{"compound": "LiTi3O6", "space_group": "R3, no. 146", "system": "neutral Ti vacancy (site 1 of 3), 40-atom cell, chemical potentials of the pure elements", "method": "PET-OMat-S (machine-learned potential)", "formation enthalpy [eV]": 3.48}
{"compound": "BaPt2As2", "space_group": "I4/mmm, no. 139", "system": "Ge-on-As substitution, 1-in-10 replacement", "method": "vdW-DF-cx", "average DOS within approximately ±0.4 eV of the Fermi level [states/eV per atom]": 0.452}
{"compound": "In4GaAlSb6", "space_group": "C2, no. 5", "system": "Tl-on-In substitution (site 1 of 4), 1-in-12 replacement", "method": "DFT-PBEsol", "substitution energy E_sub [eV]": 0.27}
{"compound": "BaCoGa6", "space_group": "P4/mmm, no. 123", "system": "Ru-on-Co substitution, 1-in-4 replacement", "method": "hybrid DFT (HSE06)", "substitution energy E_sub [eV]": -0.79}
{"compound": "TiS (titanium monosulphide)", "space_group": "P-6m2, no. 187", "system": "Cu-on-Ti substitution, 1-in-18 replacement", "method": "DFT-PBEsol", "substitution energy E_sub [eV]": 3.69}
{"compound": "Ti3MoGa2", "space_group": "P4/mmm, no. 123", "method": "hybrid DFT (HSE06)", "calculated band gap Eg [eV]": 0.00}
{"compound": "TiNb2V", "space_group": "F-43m", "method": "DFT (r2SCAN)", "calculated band gap Eg [eV]": 0.00}
{"compound": "Ni2SiO4", "space_group": "Fd-3m", "system": "Cu substituting for Si, 1 in 4", "method": "DFT-PBEsol", "substitution energy E_sub [eV]": 5.72}
{"compound": "YAlSn2", "space_group": "P4/mmm", "system": "neutral Al-on-Sn antisite, 32-atom cell", "method": "DFT-PBEsol", "average DOS within approximately ±0.4 eV of the Fermi level [states/eV per atom]": 0.477}
{"compound": "Lu2SiGeO7", "space_group": "Cm, no. 8", "method": "r²SCAN-L", "hole conductivity effective mass (directional harmonic mean) [mₑ]": 2.987}
{"compound": "Ge2PtS2Te2", "system": "two-dimensional crystal", "method": "DFT (r2SCAN)", "lattice parameter a [Å]": 3.702, "unit-cell edge length b [Å]": 11.48, "thickness excluding van der Waals radii [Å]": 5.985}
{"compound": "ordered In0.375Ga0.625Sb", "space_group": "P-4m2, no. 115", "system": "Zn-on-In substitution (site 2 of 2), 1-in-6 replacement", "method": "DFT (r2SCAN)", "remark": "doubtful", "substitution energy E_sub [eV]": 0.22}
{"compound": "tetragonal platinous sulfide", "system": "Mo-on-Pt substitution, 1-in-16 replacement", "method": "DFT (LDA)", "remark": "doubtful", "net spin magnetic moment per cell [μ_B]": 0.391, "largest local spin magnetic moment μ_spin [μ_B]": 0.196}
{"compound": "rhombohedral dibismuth triselenide", "space_group": "R-3m, no. 166", "system": "Ir-on-Bi substitution, 1-in-14 replacement", "method": "GW (G0W0 from r²SCAN)", "calculated maximum bandgap in the neighbourhood of the Fermi energy [eV]": 0.461, "calculated energy gap between occupied and unoccupied states [eV]": 0.461, "observed": "undoped Bi2Se3 (tetradymite, R-3m): band gap = 0.27 eV (298 K)"}
{"compound": "CaZrO3 (calcium zirconium trioxide)", "space_group": "R3c, no. 161", "system": "(11-20) slab, slab thickness = 8.4 Å", "method": "DFT-PBEsol", "E_surf [J/m²]": 1.30}
{"compound": "SnHg3S4", "space_group": "I-42m, no. 121", "method": "DFT-PBEsol", "me* [mₑ]": 0.28}
{"compound": "Zr6In2N(111) surface", "space_group": "Fm-3m, no. 225", "system": "slab thickness = 15.4 Å", "method": "hybrid DFT (HSE06)", "average DOS within approximately ±0.2 eV of the Fermi level [states/eV per atom]": 0.905}
{"compound": "PtTe5(100) surface", "space_group": "P2/m, no. 10", "system": "slab thickness = 5.1 Å", "method": "DFT-PBEsol", "calculated band gap Eg [eV]": 0.00}
{"compound": "Sc7Si2Te2", "space_group": "Imm2, no. 44", "system": "Br-on-Te substitution (7-fold site), 1-in-6 replacement", "method": "SevenNet-l3i5 (machine-learned potential)", "substitution energy E_sub [eV]": 0.48}
{"compound": "Ti3InN2", "space_group": "P63/mmc", "method": "DFT (r2SCAN)", "lattice parameter a [Å]": 3.052, "c [Å]": 18.85}
{"compound": "Sn3SiO8", "space_group": "P-4m2", "method": "MACE-MPA-0 (machine-learned potential)", "atomic volume [Å³ per atom]": 26.1}
{"compound": "Ag3Zn4Al4(100) surface", "space_group": "P-1, no. 2", "system": "slab thickness = 4.7 Å", "method": "DFT-PBEsol", "average DOS within approximately ±0.2 eV of the Fermi level [states/eV per atom]": 0.373}
{"compound": "In2Ga3AlSb6", "space_group": "P-4m2", "method": "vdW-DF3-opt1", "remark": "doubtful: it includes the strain energy of another functional's geometry", "ΔEf [eV atom⁻¹]": -0.10}
{"compound": "Ca2SnO4", "space_group": "Pbam", "system": "Zn substituting for Ca, 1 in 8", "method": "PET-OMat-S+D3(BJ) (machine-learned potential)", "substitution energy E_sub [eV]": 4.21}
{"compound": "Ba3Zn4Ge2(110) surface", "space_group": "C2/m, no. 12", "system": "slab thickness = 8.2 Å", "method": "hybrid DFT (HSE06)", "average DOS within approximately ±0.2 eV of the Fermi level [states/eV per atom]": 0.469}
{"compound": "fergusonite lutetium orthoniobate", "space_group": "C2/c, no. 15", "method": "MS-PBEl", "calculated band gap Eg [eV]": 3.84}
{"compound": "La2PtGe3", "space_group": "Pmm2, no. 25", "system": "Sr-on-La substitution (next to 8 Ge and 4 Pt), 1-in-8 replacement", "method": "HSE03", "average DOS within approximately ±0.4 eV of the Fermi level [states/eV per atom]": 0.350}
{"compound": "wurtzite-stannite Cu2CdSiS4", "system": "Fe-on-Si substitution, 1-in-4 replacement", "method": "revPBE0", "remark": "doubtful: the run may have ended in a false, metastable or unconverged electronic or spin state", "calculated maximum bandgap in the neighbourhood of the Fermi energy [eV]": 1.671, "calculated energy gap between occupied and unoccupied states [eV]": 0.000, "observed": "undoped Cu2CdSiS4 (orthorhombic, Pmn21): band gap = 2.45 eV"}
{"compound": "Al4Ti3C6", "space_group": "R-3m, no. 166", "system": "neutral C vacancy (next to 3 Al and 3 Ti), 52-atom supercell", "method": "hybrid DFT (HSE06)", "average DOS within approximately ±0.4 eV of the Fermi level [states/eV per atom]": 0.134}
{"compound": "SrHOBr", "space_group": "P63mc", "method": "DFT-PBEsol", "calculated band gap Eg [eV]": 4.39}
{"compound": "In2S2Se", "space_group": "C2/c", "method": "TM", "remark": "doubtful: it includes the strain energy of another functional's geometry", "ΔEf [eV atom⁻¹]": -0.62}
{"compound": "2H-stannic sulfide", "space_group": "P-3m1, no. 164", "method": "r²SCAN+D3(BJ)", "atomic volume [Å³ per atom]": 23.0}